Computed values

InAsSe3 (space group Cmc2_1); r2SCAN+rVV10; As quadrupolar coupling constant CQ (absolute value) 38.4 MHz; highest-frequency As NQR line 20.2 MHz
C28H18N4O2 (space group P-1); r2SCAN+rVV10; 2p orbital population per C atom (occupied states) 2.7; occupied C 2p band center relative to the valence band maximum -5.36 eV; 1s orbital population per H atom (occupied states) 0.7; occupied H 1s band center relative to the valence band maximum -5.96 eV; 2p orbital population per O atom (occupied states) 4.1; occupied O 2p band center relative to the valence band maximum -4.70 eV
K3CeAc2Se6 (space group C2/m); r2SCAN+rVV10; energy separation to the next valence band of the same spin 1.55 eV; splitting between the highest spin-up and highest spin-down valence states 1.52 eV
WMo2Ru5 (space group Fmm2); DFT (r2SCAN); mean atomic volume 14.3 Å³ per atom
CuSnOS (space group P4/nmm); r2SCAN+rVV10; spectral reflectance R(λ) at 450 nm 19 %; spectral reflectance R(λ) at 550 nm 12 %; spectral reflectance R(λ) at 633 nm 9 %; spectral reflectance R(λ) at 650 nm 11 %
Sc2CoInC (space group P4/mmm); DFT (r2SCAN); interband ε2 at 0.5 eV 32; interband ε2 at 0.75 eV 20; interband ε2 at 1 eV 26; interband ε2 at 1.25 eV 28; interband ε2 at 1.5 eV 21; interband ε2 at 2 eV 17
UNpCl6 (space group R-3); r2SCAN+U; nearest-neighbour bond length d(Np–Cl) 2.76 angstrom; nearest-neighbour bond length d(U–Cl) 2.78 angstrom
LaCu3Ti4O12 (space group Im-3); r2SCAN+U; E_f -2.68 eV/atom
PbCuHgO4 (space group Imma); DFT (r2SCAN); nearest-neighbour bond length d(Cu–O) 1.98 angstrom; nearest-neighbour bond length d(Pb–O) 2.17 angstrom; nearest-neighbour bond length d(Hg–O) 2.24 angstrom
Y3AmV4O16 (space group C222); DFT (r2SCAN); nearest-neighbour bond length d(V–O) 1.71 angstrom; nearest-neighbour bond length d(Y–O) 2.29 angstrom; nearest-neighbour bond length d(Am–O) 2.37 angstrom
Na4Rh3IrS8 (space group R-3m); DFT (r2SCAN); average Bader volume of Na 9.0 Å3; average Bader volume of Rh 14.5 Å3; average Bader volume of Ir 16.2 Å3; average Bader volume of S 23.4 Å3
YSeF (yttrium fluoroselenide) (space group P4/nmm); r2SCAN shifted to the HSE06 gap; real part of the refractive index at 589 nm with the electric field perpendicular to c 2.79; refractive index nc at 589 nm 2.44
Gd5Bi3 (space group P6_3/mcm); r2SCAN+rVV10; mean atomic volume 29.7 Å³ per atom
Sr2Pt2Bi3 (space group C2/m); r2SCAN+rVV10; average Sr Bader charge 1.37 e; average Pt Bader charge -1.24 e; average Bi Bader charge -0.09 e
Ca2InGa (space group Fm-3m); DFT (r2SCAN); real part of the relative permittivity at 633 nm -13; imaginary part of the dielectric function at 633 nm 11
Co2Sn3S3 (space group R-3); DFT (r2SCAN); average Bader volume of Co 12.1 Å3; average Bader volume of Sn 20.6 Å3; average Bader volume of S 21.3 Å3